Relaxed structures from a DFT study of an extra O atom in amorphous Ta39Al14N47

They can include metastable forms, forms that only their symmetry keeps from distorting, and reference structures, such as a clean host or a free molecule. Many lattices were held, and may come from another functional. Learned potentials proposed many of the starting structures, and made any amorphous part.

A cell of the glass with one added O atom (16 Al, 52 N, 1 O and 44 Ta atoms), relaxed in r2SCAN:
113
Lattice="10.9583 -0.2533 -0.1199 -0.2559 11.2198 0.0821 -0.1209 0.0825 11.0986" pbc="T T T"
Al 5.565 0.373 0.198
N 0.564 10.197 0.251
N 8.548 8.568 0.403
Ta 1.774 8.341 0.539
Al 8.632 6.674 0.631
Al 8.688 0.46 0.943
N 0.226 3.16 1.006
N 4.323 5.427 1.046
N 8.322 2.36 1.077
Ta 4.07 3.25 1.052
N 1.529 6.312 1.096
Al 4.337 8.994 1.137
N 3.782 10.861 1.08
N 6.752 10.743 1.167
N 9.777 5.434 1.538
N 7.127 6.232 1.593
Al 9.647 3.591 1.73
Al 0.35 10.597 2.094
Al 8.651 9.133 2.153
N 9.519 10.754 2.236
Al 3.452 0.678 2.431
Ta 1.679 2.84 2.503
N 5.748 3.196 2.461
Ta 5.658 5.181 2.536
Ta 2.835 5.457 2.585
N 1.269 8.85 2.567
Ta 0.283 6.869 2.707
N 1.625 0.686 2.829
Al 7.452 2.556 2.799
N 5.061 8.792 2.895
N 9.547 7.727 2.96
Ta 6.091 10.594 3.142
Ta 8.409 6.011 3.338
N 8.684 3.854 3.418
N 1.054 4.742 3.442
Ta 3.27 8.015 3.422
N 7.522 0.932 3.614
N 7.645 9.429 3.738
N 4.809 0.587 3.753
Ta 4.459 2.766 4.066
Ta 9.2 -0.083 4.259
N 10.195 1.672 4.28
N 6.478 5.886 4.348
N 2.518 2.454 4.443
Ta 6.284 7.943 4.485
Al 1.039 8.979 4.454
Ta 10.431 3.749 4.587
Ta 1.081 1.091 4.905
Ta 9.18 8.301 4.937
N 2.836 9.391 4.856
N -0.186 10.264 4.938
Ta 4.433 5.685 5.122
Ta 1.406 6.106 5.131
Ta 7.372 4.192 5.28
Ta 6.692 1.317 5.586
Ta 3.859 11.004 5.701
Al 2.403 3.669 5.891
N 8.297 0.022 6.179
N 7.419 8.261 6.178
N 4.702 1.632 6.26
Ta 3.789 8.168 6.317
Ta 9.636 1.748 6.377
N 0.7 2.843 6.385
N 9.218 3.794 6.377
N 2.07 0.265 6.504
Ta 9.593 5.901 6.496
N 10.16 8.025 6.731
Ta 5.004 3.55 6.81
Ta 6.121 9.826 6.915
Ta -0.07 10.321 7.127
N 0.693 6.012 7.199
Ta 5.775 6.321 7.722
N 2.348 8.077 7.729
N 2.978 3.492 7.838
Ta 2.702 5.644 7.784
N 10.479 0.515 7.885
Ta 7.569 3.319 7.897
N 5.133 8.289 7.863
Ta 1.569 1.762 8.037
Ta 8.462 8.211 7.964
Ta -0.132 4.299 8.135
Ta 2.437 10.22 8.162
Ta 5.357 1.068 8.319
Ta 8.375 0.449 8.367
Ta 0.495 7.725 8.446
N 7.336 9.817 8.637
N 3.352 0.889 8.93
N 10.083 9.206 8.929
N 7.195 1.746 9.202
Ta 8.501 5.68 9.169
N 4.442 5.839 9.212
Ta 4.623 3.774 9.417
N 7.155 7.256 9.413
Ta 3.707 7.92 9.435
N 9.56 3.824 9.625
N 1.237 4.776 9.699
Al 10.583 10.949 9.731
N 6.715 4.434 9.861
O 5.401 10.764 9.907
N 0.951 1.681 10.058
N 2.641 9.49 10.152
N 9.304 0.547 10.322
Ta 6.778 9.23 10.418
Al 10.15 2.23 10.49
Ta 2.472 0.271 10.59
Al 10.11 8.512 10.647
Al 7.04 2.81 10.744
Ta 2.738 5.823 10.691
N 5.245 2.228 10.84
Al 1.675 3.25 10.854
Ta -0.18 5.891 10.879
Ta 5.875 6.122 10.893
N 5.21 8.19 10.955

A cell of the glass after its guest was taken out (16 Al, 52 N and 44 Ta atoms), relaxed in r2SCAN:
112
Lattice="10.9583 -0.2533 -0.1199 -0.2559 11.2198 0.0821 -0.1209 0.0825 11.0986" pbc="T T T"
Al 5.603 0.274 0.012
N 0.58 10.199 0.249
N 8.595 8.535 0.443
Ta 1.777 8.337 0.537
Al 8.644 6.649 0.639
Al 8.711 0.462 0.948
N 0.234 3.176 0.994
Ta 4.08 3.233 1.032
N 4.336 5.413 1.036
N 8.326 2.356 1.093
N 1.534 6.308 1.095
Al 4.331 8.992 1.13
N 6.78 10.72 1.101
N 3.834 10.864 1.065
N 9.782 5.428 1.549
N 7.129 6.24 1.604
Al 9.654 3.586 1.742
Al 0.362 10.596 2.091
Al 8.686 9.119 2.18
N 9.53 10.751 2.246
Al 3.474 0.679 2.406
N 5.753 3.189 2.435
Ta 1.695 2.832 2.488
Ta 5.662 5.176 2.534
Ta 2.841 5.451 2.582
N 1.27 8.841 2.569
Ta 0.289 6.858 2.715
N 1.642 0.684 2.815
Al 7.451 2.554 2.809
N 5.061 8.8 2.89
N 9.563 7.718 3.006
Ta 6.093 10.603 3.074
N 8.673 3.859 3.43
N 1.055 4.738 3.44
Ta 8.407 6.013 3.358
Ta 3.267 8.016 3.414
N 7.511 0.921 3.615
N 4.816 0.585 3.738
N 7.629 9.434 3.725
Ta 4.455 2.769 4.054
Ta 9.194 -0.091 4.274
N 10.183 1.671 4.276
N 6.47 5.895 4.349
N 2.518 2.448 4.433
Ta 6.275 7.957 4.495
Al 1.031 8.97 4.46
Ta 10.431 3.739 4.59
Ta 1.074 1.087 4.903
N 2.829 9.389 4.854
N -0.191 10.256 4.944
Ta 9.161 8.312 4.964
Ta 4.435 5.675 5.122
Ta 1.409 6.098 5.134
Ta 7.371 4.192 5.293
Ta 6.679 1.308 5.586
Ta 3.849 11.018 5.677
Al 2.396 3.662 5.882
N 8.269 0.016 6.198
N 4.683 1.634 6.242
N 7.384 8.283 6.199
Ta 3.771 8.164 6.311
Ta 9.626 1.74 6.381
N 0.696 2.823 6.368
N 9.227 3.797 6.378
N 2.064 0.255 6.498
Ta 9.581 5.914 6.506
Ta 4.991 3.537 6.82
N 10.127 8.033 6.754
Ta 6.077 9.857 6.963
Ta -0.083 10.323 7.132
N 0.687 6.017 7.195
Ta 5.754 6.32 7.705
N 2.341 8.08 7.737
N 2.967 3.493 7.828
Ta 2.691 5.632 7.785
N 10.469 0.518 7.888
Ta 7.58 3.33 7.902
N 5.112 8.276 7.851
Ta 1.558 1.763 8.031
Ta 8.414 8.24 7.986
Ta -0.14 4.3 8.129
Ta 2.441 10.228 8.166
Ta 8.367 0.446 8.394
Ta 5.353 1.137 8.369
Ta 0.477 7.736 8.441
N 7.244 9.849 8.712
N 3.338 0.913 8.916
N 10.049 9.227 8.942
N 7.205 1.759 9.222
Ta 8.501 5.688 9.176
N 4.443 5.855 9.214
Ta 4.646 3.795 9.425
N 7.156 7.245 9.404
Ta 3.702 7.932 9.431
N 9.554 3.819 9.619
N 1.244 4.778 9.69
Al 10.595 10.954 9.737
N 6.718 4.436 9.878
N 0.959 1.683 10.053
N 2.675 9.511 10.157
N 9.318 0.555 10.33
Al 10.165 2.236 10.481
Ta 6.824 9.229 10.501
Ta 2.499 0.274 10.59
Al 10.125 8.506 10.648
Ta 2.742 5.825 10.687
N 5.241 2.191 10.776
Al 7.042 2.811 10.765
Al 1.69 3.248 10.837
Ta -0.172 5.872 10.878
Ta 5.903 6.144 10.89
N 5.214 8.22 10.939

A cell of the glass with one added O atom (16 Al, 52 N, 1 O and 44 Ta atoms), relaxed in r2SCAN:
113
Lattice="10.9583 -0.2533 -0.1199 -0.2559 11.2198 0.0821 -0.1209 0.0825 11.0986" pbc="T T T"
Al 5.656 0.242 -0.016
N 0.547 10.163 0.249
N 8.544 8.55 0.402
Ta 1.778 8.321 0.538
Al 8.633 6.661 0.626
N 3.831 10.793 0.916
Al 8.654 0.441 0.982
N 0.221 3.169 0.987
Ta 4.082 3.221 0.998
N 4.321 5.407 1.025
N 8.3 2.35 1.095
N 1.519 6.29 1.089
Al 4.365 8.92 1.072
N 6.7 10.761 1.222
N 9.766 5.416 1.532
N 7.13 6.207 1.581
Al 9.635 3.571 1.726
Al 0.318 10.58 2.089
Al 8.6 9.121 2.162
Al 3.452 0.659 2.262
N 9.484 10.736 2.274
N 5.738 3.187 2.423
Ta 1.7 2.813 2.477
Ta 5.647 5.175 2.526
Ta 2.82 5.448 2.57
N 1.284 8.832 2.565
Ta 0.263 6.842 2.704
N 1.628 0.673 2.772
Al 7.431 2.532 2.827
N 5.031 8.707 2.806
N 9.532 7.728 2.971
Ta 6.003 10.536 3.14
Ta 8.395 5.99 3.314
N 8.682 3.84 3.421
N 1.04 4.726 3.447
Ta 3.251 7.995 3.371
N 4.707 0.559 3.645
N 7.451 0.904 3.672
N 7.601 9.417 3.77
Ta 4.451 2.747 4.032
Ta 9.157 -0.136 4.307
N 10.138 1.647 4.308
N 6.458 5.943 4.323
N 2.519 2.428 4.419
Al 0.985 8.926 4.44
Ta 10.425 3.718 4.566
Ta 6.261 7.992 4.656
O 2.697 9.389 4.837
Ta 1.038 1.085 4.864
N -0.189 10.25 4.906
Ta 9.164 8.287 4.956
Ta 4.414 5.711 5.109
Ta 1.409 6.102 5.142
Ta 7.349 4.254 5.256
N 5.228 9.654 5.379
Ta 6.764 1.377 5.611
Ta 3.842 11.104 5.664
Al 2.396 3.652 5.863
N 4.727 1.692 6.169
N 8.208 0.025 6.269
N 0.691 2.803 6.343
Ta 3.834 8.221 6.295
N 7.385 8.24 6.306
N 2.072 0.252 6.434
Ta 9.625 1.71 6.419
N 9.232 3.789 6.362
Ta 9.582 5.891 6.533
N 10.19 8.014 6.723
Ta 5.024 3.601 6.778
Ta -0.101 10.329 7.093
N 0.69 5.984 7.204
Ta 6.203 10.004 7.286
N 2.327 8.077 7.632
Ta 2.717 5.635 7.748
Ta 5.785 6.348 7.684
N 2.972 3.476 7.8
N 10.442 0.501 7.899
Ta 7.61 3.344 7.884
N 5.113 8.286 7.893
Ta 1.548 1.759 8.008
Ta 8.476 8.202 7.998
Ta -0.116 4.269 8.138
Ta 2.403 10.192 8.087
Ta 5.384 1.162 8.279
Ta 0.496 7.712 8.428
Ta 8.311 0.388 8.463
N 3.375 0.841 8.891
N 10.03 9.247 8.932
N 7.237 1.847 9.181
Ta 8.507 5.658 9.171
N 4.437 5.843 9.186
N 7.165 7.236 9.333
Ta 4.628 3.795 9.391
Ta 3.671 7.897 9.381
N 5.912 10.702 9.488
N 9.56 3.798 9.606
N 1.238 4.764 9.694
Al 10.565 10.949 9.744
N 6.706 4.439 9.865
N 0.949 1.659 10.049
N 2.556 9.459 10.06
Ta 6.833 9.112 10.263
N 9.296 0.521 10.384
Ta 2.476 0.254 10.526
Al 10.136 2.205 10.494
Al 10.103 8.513 10.65
Ta 2.73 5.808 10.672
N 5.241 2.148 10.76
Al 7.017 2.814 10.764
Al 1.667 3.233 10.831
Ta -0.181 5.875 10.889
Ta 5.871 6.094 10.901
N 5.227 8.144 10.88

A cell of the glass with one added O atom (16 Al, 52 N, 1 O and 44 Ta atoms), relaxed in r2SCAN:
113
Lattice="11.0278 0.1479 -0.0171 0.1476 11.0734 -0.1324 -0.0173 -0.1354 11.2402" pbc="T T T"
N 8.504 4.324 0.038
Ta 2.581 3.208 0.054
Ta 6.305 3.984 0.088
Al 9.914 3.08 0.324
N 9.763 1.259 0.357
N 2.811 7.676 0.537
N 4.191 10.347 0.52
Ta 0.949 8.317 0.738
Ta 5.261 1.043 0.753
Al 4.357 8.546 1.034
N 0.444 6.126 1.177
N 1.144 10.313 1.195
N 7.367 8.412 1.336
N 3.343 1.728 1.416
Ta 2.451 5.733 1.507
O 7.577 1.234 1.565
N 6.961 5.664 1.618
Al 9.283 8.454 1.563
Al 2.832 11.044 1.62
Al 7.439 10.361 1.723
N 5.696 3.003 1.818
N 1.837 3.764 2.011
Ta 8.987 5.218 2.055
N 9.264 10.25 2.143
N 9.89 3.28 2.184
Ta 9.509 1.228 2.488
N 5.785 0.12 2.719
Ta 3.744 3.181 2.828
N 4.14 5.142 2.781
N 4.994 8.12 2.775
N 9.077 7.197 2.971
Al 6.603 1.802 3.073
N 2.249 7.196 3.11
Ta 7.009 7.296 3.148
Ta 11.125 10.201 3.092
Ta 0.25 6.835 3.206
N 0.464 1.095 3.396
Ta 6.298 4.594 3.353
Ta 0.667 3.248 3.538
N 3.164 10.521 3.479
N 10.406 5.057 3.705
Al 4.165 6.7 3.738
Ta 5.295 9.85 3.851
Ta 8.87 3.61 4.12
N 8.172 1.474 4.157
N 5.326 2.75 4.331
N 7.26 9.105 4.306
N 2.566 2.684 4.446
Ta 2.553 8.754 4.477
N 5.912 6.307 4.837
Ta 1.909 0.708 4.897
Ta 9.209 8.201 4.91
N 9.93 10.091 4.975
Ta 10.164 1.046 5.168
Al 1.98 5.68 5.442
N 3.325 6.922 5.443
Ta 10.417 5.715 5.647
N 4.465 9.235 5.588
Ta 7.835 10.72 5.703
Ta 6.888 2.511 5.775
Ta 3.995 2.812 5.933
Ta 7.47 5.347 6.069
Ta 6.368 8.118 6.114
Ta 0.632 9.338 6.21
N 3.438 0.996 6.474
Ta 4.703 5.695 6.519
N 0.654 0.444 6.616
N 10.428 7.687 6.581
N 8.665 1.398 6.713
N 2.882 4.407 6.723
Ta 5.249 10.87 6.778
N 8.147 8.942 6.85
Ta 9.647 3.252 6.958
Ta 3.506 8.385 7.187
Al 1.059 4.272 7.347
N 9.225 5.254 7.301
Al 0.799 6.99 7.779
Ta 8.771 7.206 7.826
Ta 2.293 0.05 7.947
N 5.55 8.897 7.959
Al 6.03 3.983 8.079
Ta 9.858 0.416 8.198
N 3.85 6.558 8.415
Ta 7.386 1.756 8.495
Ta 7.553 10.003 8.589
N 5.846 0.286 8.748
Ta 6.035 6.783 8.844
Ta 3.296 4.553 8.914
Ta 0.572 2.372 9.139
N 9.377 2.359 9.063
Ta 8.586 4.453 9.089
N 2.95 9.221 9.121
Al 1.107 9.263 9.057
N 2.637 2.338 9.216
Ta 4.633 1.851 9.392
N 0.703 0.263 9.454
N 7.726 8 9.541
N 9.456 10.191 9.566
Ta 4.727 10.085 9.707
N 9.613 6.216 9.771
Al 3.34 7.449 9.995
Ta 10.012 8.291 10.034
N 4.545 3.789 10.37
Ta 0.439 5.41 10.395
N 5.093 7.977 10.548
N 6.497 1.958 10.594
N 2.546 5.216 10.74
N 0.496 3.337 10.887
Al 6.727 8.681 10.95
Al 11.04 10.884 10.93
Al 7.989 0.785 11.009
Ta 7.899 6.296 11.032
N 6.818 10.482 11.035

A cell of the glass after its guest was taken out (16 Al, 52 N and 44 Ta atoms), relaxed in r2SCAN:
112
Lattice="11.0278 0.1479 -0.0171 0.1476 11.0734 -0.1324 -0.0173 -0.1354 11.2402" pbc="T T T"
N 8.515 4.376 0.028
N 6.877 10.665 0.001
Ta 2.565 3.203 0.074
Ta 6.368 3.932 0.078
Al 9.857 3.082 0.28
N 9.574 1.268 0.432
N 2.801 7.676 0.521
N 4.183 10.34 0.524
Ta 0.938 8.318 0.714
Ta 5.246 1.039 0.764
Al 4.353 8.533 1.022
N 0.432 6.13 1.181
N 1.096 10.342 1.192
N 7.404 8.321 1.257
N 3.346 1.728 1.441
Ta 2.445 5.721 1.505
Al 9.324 8.46 1.546
N 6.971 5.65 1.619
Al 2.808 11.041 1.608
N 5.859 2.892 1.848
Al 7.421 10.165 1.798
N 1.835 3.768 2.04
Ta 9.029 5.238 2.029
N 9.229 10.291 2.123
N 9.92 3.297 2.159
Ta 9.612 1.26 2.502
N 5.926 0.148 2.661
N 4.175 5.123 2.756
N 5.009 8.119 2.757
Ta 3.738 3.176 2.854
N 9.087 7.209 2.953
N 2.27 7.157 3.121
Ta 7.017 7.268 3.13
Ta 11.114 10.17 3.103
Ta 0.259 6.85 3.207
Al 6.476 1.783 3.268
N 0.441 1.094 3.428
Ta 6.315 4.606 3.351
N 3.177 10.55 3.464
Ta 0.662 3.271 3.581
N 10.406 5.075 3.701
Al 4.171 6.688 3.725
Ta 5.278 9.871 3.847
N 8.182 1.532 4.057
Ta 8.867 3.634 4.11
N 7.265 9.14 4.229
N 5.287 2.772 4.379
N 2.571 2.685 4.46
Ta 2.559 8.753 4.463
N 5.913 6.299 4.83
Ta 1.909 0.706 4.917
Ta 9.204 8.207 4.889
N 9.914 10.104 4.967
Ta 10.168 1.055 5.195
Al 1.985 5.675 5.437
N 3.333 6.912 5.438
Ta 10.423 5.727 5.644
N 4.456 9.238 5.561
Ta 7.828 10.726 5.684
Ta 6.892 2.562 5.815
Ta 3.981 2.817 5.989
Ta 6.355 8.124 6.05
Ta 7.476 5.361 6.077
Ta 0.636 9.328 6.21
N 3.408 0.991 6.489
Ta 4.708 5.685 6.525
N 0.644 0.411 6.633
N 10.43 7.695 6.57
N 8.633 1.427 6.699
N 2.877 4.415 6.745
N 8.132 8.925 6.784
Ta 5.227 10.856 6.777
Ta 9.664 3.256 6.964
Ta 3.493 8.383 7.165
N 9.244 5.258 7.306
Al 1.056 4.295 7.362
Al 0.798 7 7.775
Ta 8.772 7.207 7.805
N 5.555 8.897 7.934
Ta 2.29 0.061 7.973
Al 6.032 3.999 8.117
Ta 9.896 0.443 8.156
N 3.848 6.556 8.41
Ta 7.378 1.777 8.493
Ta 7.529 9.98 8.479
N 5.851 0.28 8.763
Ta 6.035 6.799 8.83
Ta 3.303 4.537 8.933
Ta 0.572 2.377 9.133
N 9.346 2.369 9.113
Ta 8.608 4.46 9.095
N 2.942 9.216 9.111
Al 1.095 9.283 9.063
N 2.646 2.318 9.239
Ta 4.652 1.851 9.424
N 0.671 0.277 9.498
N 7.729 8.03 9.509
N 9.363 10.275 9.644
Ta 4.71 10.083 9.697
N 9.594 6.25 9.77
Al 3.345 7.455 9.981
Ta 10 8.314 10.004
N 4.586 3.778 10.388
Ta 0.414 5.413 10.392
N 5.103 7.98 10.543
Al 8.075 0.561 10.747
N 6.609 1.899 10.661
N 2.543 5.192 10.751
N 0.487 3.3 10.907
Al 6.736 8.746 10.903
Al 10.949 10.887 10.946
Ta 7.864 6.334 11.05

A cell of the glass after its guest was taken out (16 Al, 52 N and 44 Ta atoms), relaxed in r2SCAN:
112
Lattice="11.0278 0.1479 -0.0171 0.1476 11.0734 -0.1324 -0.0173 -0.1354 11.2402" pbc="T T T"
Ta 2.578 3.144 0.039
N 8.529 4.364 0.036
N 6.902 10.679 0.025
Ta 6.37 3.925 0.103
Al 9.867 3.084 0.302
N 9.557 1.276 0.45
N 4.198 10.333 0.516
N 2.798 7.661 0.604
Ta 0.936 8.326 0.688
Ta 5.273 1.057 0.764
Al 4.361 8.525 1.054
N 0.434 6.132 1.185
N 1.078 10.342 1.185
N 7.379 8.334 1.295
N 3.372 1.716 1.439
Ta 2.448 5.637 1.48
Al 9.307 8.458 1.54
N 7.027 5.649 1.619
Al 2.817 11.028 1.598
N 6.028 2.852 1.814
Al 7.434 10.174 1.83
N 1.824 3.678 1.938
Ta 9.075 5.253 2.059
N 9.256 10.297 2.148
N 9.956 3.284 2.179
Ta 9.65 1.266 2.524
N 4.297 5.101 2.523
N 5.904 0.121 2.671
N 4.96 8.078 2.804
Ta 3.695 3.192 2.873
N 9.082 7.189 2.958
Ta 7.005 7.243 3.147
Ta 11.143 10.039 3.123
Ta 0.254 6.915 3.165
Al 6.461 1.748 3.265
Ta 6.299 4.592 3.302
N 2.267 6.758 3.337
N 3.182 10.439 3.415
N 0.464 0.963 3.485
Ta 0.71 3.112 3.531
Al 4.191 6.562 3.73
N 10.575 5.057 3.768
Ta 5.253 9.847 3.852
N 8.191 1.576 4.008
Ta 8.934 3.635 4.133
N 7.259 9.138 4.227
N 5.249 2.781 4.314
N 2.539 3.911 4.426
Ta 2.549 8.635 4.467
N 5.903 6.257 4.844
Ta 1.977 0.551 4.904
Ta 9.199 8.219 4.874
N 9.915 10.12 4.946
Al 2.066 5.58 5.198
Ta 10.203 1.065 5.251
N 3.341 6.908 5.523
N 4.442 9.24 5.575
Ta 10.393 5.756 5.651
Ta 7.834 10.729 5.693
Ta 6.811 2.602 5.776
Ta 3.74 2.881 5.765
Ta 6.337 8.125 6.047
Ta 7.464 5.356 6.112
Ta 0.646 9.293 6.206
N 3.351 1.07 6.497
N 0.654 0.338 6.636
Ta 4.685 5.661 6.561
N 10.421 7.706 6.565
N 8.605 1.452 6.661
N 8.119 8.923 6.769
Ta 5.198 10.886 6.761
N 2.895 4.407 6.908
Ta 9.627 3.276 6.954
Ta 3.483 8.393 7.187
N 9.258 5.272 7.344
Al 1.056 4.41 7.411
Al 0.763 7.041 7.813
Ta 8.746 7.21 7.807
N 5.538 8.91 7.932
Ta 2.31 0.123 8.027
Ta 9.929 0.461 8.125
Al 6.051 4.017 8.145
Ta 7.354 1.762 8.446
N 3.841 6.582 8.447
Ta 7.52 9.978 8.459
N 5.843 0.267 8.75
Ta 6.011 6.822 8.812
Ta 3.347 4.538 8.965
Ta 0.545 2.407 9.116
N 9.32 2.361 9.082
Ta 8.627 4.452 9.115
N 2.933 9.226 9.139
Al 1.086 9.312 9.07
N 2.639 2.312 9.175
Ta 4.649 1.843 9.381
N 0.677 0.289 9.516
N 7.703 8.035 9.521
N 9.35 10.299 9.621
Ta 4.7 10.087 9.707
N 9.585 6.263 9.791
Al 3.333 7.459 10.033
Ta 9.967 8.328 9.998
Ta 0.407 5.412 10.351
N 4.554 3.727 10.464
N 6.597 1.903 10.607
N 5.1 7.978 10.562
Al 8.067 0.581 10.734
N 2.527 5.176 10.748
N 0.469 3.298 10.881
Al 6.731 8.756 10.928
Al 10.932 10.899 10.948
Ta 7.89 6.336 11.079

A cell of the glass with one added O atom (16 Al, 52 N, 1 O and 44 Ta atoms), relaxed in r2SCAN:
113
Lattice="11.0278 0.1479 -0.0171 0.1476 11.0734 -0.1324 -0.0173 -0.1354 11.2402" pbc="T T T"
Ta 2.576 3.191 0.043
N 8.521 4.369 0.009
N 6.866 10.659 -0.048
Ta 6.375 3.916 0.062
Al 9.86 3.079 0.251
N 9.575 1.265 0.389
N 2.807 7.678 0.512
N 4.194 10.349 0.513
Ta 5.194 1.068 0.65
Ta 0.945 8.309 0.698
Al 4.361 8.545 1.035
N 0.419 6.138 1.163
N 7.42 8.311 1.215
N 1.092 10.338 1.18
N 3.327 1.722 1.426
Ta 2.449 5.724 1.494
Al 9.339 8.44 1.532
N 6.961 5.647 1.583
Al 2.811 11.034 1.609
Al 7.455 10.144 1.692
N 5.853 2.826 1.854
N 1.821 3.779 2.002
Ta 9.028 5.24 2.001
N 9.902 3.295 2.134
N 9.233 10.29 2.086
O 6.042 0.102 2.544
Ta 9.609 1.26 2.455
N 4.165 5.149 2.691
Ta 3.721 3.197 2.822
N 5.018 8.168 2.757
N 9.079 7.195 2.939
N 2.27 7.181 3.093
Ta 6.995 7.253 3.087
Ta 11.127 10.155 3.077
Ta 0.275 6.837 3.198
Al 6.361 1.696 3.336
Ta 6.291 4.612 3.316
N 0.417 1.092 3.379
Ta 0.637 3.269 3.543
N 3.173 10.56 3.465
N 10.4 5.063 3.681
Al 4.18 6.712 3.681
N 8.196 1.615 3.922
Ta 5.417 9.926 4.025
Ta 8.823 3.662 4.088
N 7.308 9.087 4.206
N 5.211 2.911 4.343
N 2.527 2.702 4.42
Ta 2.579 8.776 4.432
N 5.924 6.282 4.821
Ta 1.892 0.713 4.902
Ta 9.216 8.166 4.869
N 9.918 10.082 4.924
N 6.021 0.532 5.089
Ta 10.174 1.049 5.167
N 3.367 6.954 5.403
Al 1.979 5.759 5.454
Ta 10.421 5.723 5.625
N 4.468 9.276 5.599
Ta 7.939 10.65 5.711
Ta 6.838 2.384 5.797
Ta 3.924 2.883 5.937
Ta 7.502 5.356 6.062
Ta 6.351 8.118 6.052
Ta 0.627 9.316 6.178
N 3.318 1.032 6.435
Ta 4.705 5.679 6.489
N 0.607 0.402 6.625
N 10.437 7.682 6.553
N 8.634 1.386 6.658
N 2.841 4.458 6.728
N 8.144 8.849 6.773
Ta 5.203 11.043 6.754
Ta 9.62 3.227 6.934
Ta 3.526 8.405 7.171
Al 1.026 4.299 7.34
N 9.273 5.235 7.3
Al 0.793 7.003 7.775
Ta 8.79 7.162 7.806
Ta 2.276 0.069 7.933
N 5.599 8.792 7.983
Ta 9.919 0.441 8.141
Al 6.035 3.984 8.066
N 3.854 6.55 8.394
Ta 7.531 9.946 8.425
Ta 7.376 1.77 8.462
N 5.852 0.25 8.727
Ta 6.033 6.758 8.824
Ta 3.292 4.527 8.904
Ta 0.575 2.374 9.104
N 9.354 2.362 9.074
Ta 8.604 4.435 9.077
N 2.943 9.21 9.11
Al 1.099 9.287 9.05
N 2.649 2.325 9.205
Ta 4.655 1.839 9.402
N 0.684 0.265 9.484
N 7.74 8.004 9.488
N 9.365 10.255 9.619
Ta 4.699 10.058 9.665
N 9.598 6.23 9.764
Al 3.352 7.426 9.981
Ta 10.007 8.299 9.982
N 4.615 3.815 10.344
Ta 0.419 5.406 10.382
N 5.102 7.968 10.542
N 6.628 1.891 10.609
Al 8.078 0.542 10.705
N 2.548 5.187 10.736
N 0.494 3.293 10.883
Al 6.736 8.729 10.861
Al 10.957 10.882 10.925
Ta 7.865 6.323 11.027

A cell of the glass after its guest was taken out (16 Al, 52 N and 44 Ta atoms), relaxed in r2SCAN:
112
Lattice="11.0278 0.1479 -0.0171 0.1476 11.0734 -0.1324 -0.0173 -0.1354 11.2402" pbc="T T T"
Ta 2.539 3.2 0.022
N 8.51 4.372 0.003
Ta 6.374 3.896 0.057
N 6.872 10.712 0.191
Al 9.851 3.075 0.265
N 9.579 1.262 0.412
N 2.819 7.681 0.499
N 4.229 10.348 0.592
Ta 0.95 8.312 0.682
Ta 5.244 1.081 0.771
Al 4.386 8.526 1.026
N 0.431 6.151 1.149
N 7.434 8.276 1.218
N 1.084 10.338 1.174
N 3.276 1.751 1.363
Ta 2.452 5.727 1.488
Al 9.329 8.463 1.528
N 6.952 5.62 1.585
Al 2.793 11.059 1.58
N 5.899 2.85 1.851
N 1.817 3.788 1.999
Ta 9.019 5.237 1.994
Al 7.358 10.111 1.964
N 9.887 3.282 2.143
N 9.223 10.276 2.132
Ta 9.58 1.236 2.481
N 4.167 5.119 2.697
Ta 3.729 3.152 2.813
N 5.011 8.16 2.754
N 9.091 7.188 2.934
N 2.275 7.152 3.101
Ta 7.017 7.255 3.104
Ta 11.134 10.135 3.09
Ta 0.277 6.835 3.183
Al 6.255 1.538 3.316
Ta 6.282 4.583 3.318
N 0.41 1.072 3.402
N 3.151 10.585 3.437
Ta 0.637 3.256 3.534
N 10.406 5.057 3.672
Al 4.187 6.699 3.677
Ta 5.22 10.096 3.73
N 8.155 1.627 3.905
Ta 8.833 3.653 4.087
N 7.311 9.044 4.228
N 5.245 2.905 4.335
N 2.54 2.7 4.41
Ta 2.591 8.761 4.45
N 5.924 6.298 4.784
Ta 1.89 0.719 4.916
Ta 9.259 8.163 4.851
N 9.944 10.083 4.936
N 6.03 0.466 5.038
Ta 10.188 1.047 5.208
Al 1.986 5.744 5.445
N 3.368 6.95 5.402
N 4.549 9.277 5.503
Ta 10.424 5.711 5.621
Ta 6.846 2.383 5.744
Ta 7.954 10.629 5.672
Ta 3.945 2.881 5.923
Ta 6.362 8.139 5.988
Ta 7.487 5.373 6.06
Ta 0.656 9.316 6.198
N 3.362 1.045 6.451
Ta 4.715 5.698 6.482
N 10.453 7.679 6.543
N 0.631 0.393 6.643
N 8.602 1.385 6.655
N 2.854 4.443 6.724
Ta 5.222 10.939 6.713
N 8.152 8.848 6.752
Ta 9.598 3.235 6.927
Ta 3.552 8.415 7.14
Al 1.035 4.284 7.336
N 9.245 5.241 7.29
Al 0.798 7 7.778
Ta 8.785 7.177 7.8
Ta 2.311 0.085 7.949
N 5.581 8.86 7.926
Al 6.028 3.971 8.034
Ta 9.892 0.437 8.16
N 3.854 6.563 8.388
Ta 7.517 9.951 8.414
Ta 7.38 1.777 8.47
N 5.859 0.264 8.739
Ta 6.045 6.804 8.791
Ta 3.309 4.542 8.897
Al 1.121 9.304 9.048
Ta 0.557 2.353 9.097
N 9.355 2.371 9.061
Ta 8.584 4.45 9.076
N 2.973 9.222 9.105
N 2.654 2.305 9.219
Ta 4.663 1.833 9.435
N 0.686 0.255 9.487
N 7.735 8.021 9.491
Ta 4.726 10.073 9.69
N 9.328 10.273 9.661
N 9.572 6.241 9.777
Al 3.385 7.459 9.97
Ta 10.017 8.307 9.954
N 4.586 3.78 10.373
Ta 0.415 5.429 10.368
N 5.144 7.992 10.542
N 6.644 1.882 10.625
N 2.54 5.191 10.725
Al 8.052 0.515 10.787
N 0.468 3.303 10.861
Al 6.785 8.824 10.894
Al 10.947 10.885 10.926
Ta 7.83 6.346 11.037
